First-principles data

Within r²SCAN, Cd3Pt on amorphous HfSiO4 (remark: a learned potential made the glass) is found to have a work function of the separated electrode of 3.87 eV and an unrelaxed work of separation of 0.518 J m⁻². a cubic Mo (100) contact to orthorhombic SiB3 (100) was studied in r2SCAN+rVV10 with HSE06 band edges (remark: this method failed a lab check: a barrier's change between two metals on one substrate), where its Schottky barrier height for electrons equals 1.00 eV and its Schottky barrier height for holes equals 1.19 eV. Within r2SCAN+rVV10 with HSE06 band edges, hexagonal MoSe2 (0001) with a cubic InAs (110) overlayer, lattice match 2 is found to have a band offset VBM(InAs) − VBM(MoSe2) of 0.258 eV and a band offset CBM(InAs) − CBM(MoSe2) of -0.853 eV. Within r2SCAN+rVV10 with HSE06 band edges, monolayer ZrNCl on Sb(0001) (remark: this method failed a lab check: a barrier's change between two contacts, against spectra) is found to have a Schottky barrier height for electrons of 0.227 eV and a Schottky barrier height for holes of 2.65 eV. Within r2SCAN+rVV10 with HSE06 band edges, tetragonal CuGaS2 (101) with an orthorhombic BaBr2 (001) overlayer is found to have a band offset VBM(BaBr2) − VBM(CuGaS2) of -1.60 eV and a band offset CBM(BaBr2) − CBM(CuGaS2) of 1.41 eV. Within r2SCAN+rVV10, W (110) (Im-3m)/orthorhombic V2B3 (010) is found to have a work of separation per unit area of 5.24 J m⁻², a smallest cross-interface atomic separation of 2.49 Å and a contact potential V_c of 0.907 eV. Within r2SCAN+rVV10, orthorhombic PtSi (100)/orthorhombic Sr2Si (010) (remark: this method failed a lab check: work of separation) is found to have a work of separation per unit area of 2.37 J m⁻². Cmce P(010) on P63/mmc MoSe2(0001) was studied in r2SCAN+rVV10, where its work of separation per unit area equals 0.376 J m⁻², its smallest cross-interface atomic separation equals 3.47 Å and its interface dipole equals 0.0826 eV. Within r2SCAN+rVV10, cubic VIr3 (111)/tetragonal Sr3SiO5 (110) is found to have a smallest cross-interface atomic separation of 1.72 Å and an interface dipole of 2.79 eV. double-layer TaFe2Te3 was studied in r2SCAN+rVV10 (remark: this method failed a lab check: work of separation), where its separation energy per unit area equals 0.338 J m⁻². tetragonal Ni3P (100)/tetragonal CuPN2 (101) was studied in r2SCAN+rVV10 (remark: this method failed a lab check: work of separation), where its work of separation per unit area equals 2.94 J m⁻². the ZrSeS/PtSe2 vdW heterojunction was studied in r2SCAN+rVV10, where its interlayer binding energy equals 14.3 meV Å⁻², its vdW gap width equals 3.34 Å and its interface dipole equals 0.0702 eV. Within r2SCAN+rVV10 with HSE06 band edges, cubic GaAs (110) with a rhombohedral KPrTe2 (10-14) overlayer (remark: 4f levels left out) is found to have a band offset VBM(KPrTe2) − VBM(GaAs) of -0.268 eV and a band offset CBM(KPrTe2) − CBM(GaAs) of 0.0276 eV. Within r2SCAN+rVV10 with HSE06 band edges, GaTe monolayer/PdTe2 (remark: this method failed a lab check: a barrier's change between two contacts, against spectra) is found to have a Schottky barrier height for electrons of 1.07 eV and a Schottky barrier height for holes of 1.05 eV. Within r2SCAN+rVV10, P213 PtAl(111) on Fm-3m Rb2PbCl6(111) is found to have a smallest cross-interface atomic separation of 2.29 Å and an interface dipole of -0.484 eV. cubic NaH (100)/hexagonal ZnO (10-10) was studied in r2SCAN+rVV10, where its work of separation per unit area equals 1.21 J m⁻², its smallest cross-interface atomic separation equals 1.69 Å and its interface dipole equals -2.60 eV. Within r2SCAN+rVV10, tetragonal TlInTe2 (110)/rhombohedral Tl2O (0001) is found to have a work of separation per unit area of 0.286 J m⁻², a smallest cross-interface atomic separation of 3.61 Å and an interface dipole of -0.0298 eV. Cmmm BiTi8O7(010) on Pnnm RuP2(010) was studied in r2SCAN+rVV10 with HSE06 band edges (remark: this method failed a lab check: a barrier's change between two metals on one substrate), where its Schottky barrier height for electrons equals -0.0790 eV and its Schottky barrier height for holes equals 1.12 eV. rhombohedral RbSmSe2 (10-14)/cubic SiC2N4 (110) was studied in r2SCAN+rVV10, where its smallest cross-interface atomic separation equals 2.25 Å. cubic Cu3TaTe4 (100) with a cubic PbSe (100) overlayer was studied in r2SCAN+rVV10 with HSE06 band edges, where its band offset VBM(PbSe) − VBM(Cu3TaTe4) equals 0.649 eV and its band offset CBM(PbSe) − CBM(Cu3TaTe4) equals -0.673 eV. cubic Cu2O (111) with a rhombohedral CaSnF6 (01-12) overlayer was studied in r2SCAN+rVV10 with HSE06 band edges, where its band offset VBM(CaSnF6) − VBM(Cu2O) equals -5.69 eV and its band offset CBM(CaSnF6) − CBM(Cu2O) equals 0.324 eV. Within r2SCAN+rVV10, Ru (0001)/TaN (110) (rock salt structure) is found to have an interfacial spacing d of 2.04 Å. Within r2SCAN+rVV10, rhombohedral SnSb2Te4 (0001)/hexagonal CdS (11-20) is found to have a work of separation per unit area of 0.232 J m⁻², a smallest cross-interface atomic separation of 3.48 Å and an interface dipole of -0.246 eV. Within r2SCAN+rVV10, rhombohedral PtCoO2 (0001)/InSe (0001) (P-6m2), lattice match 2 (remark: this method failed a lab check: work of separation) is found to have a work of separation per unit area of 1.98 J m⁻².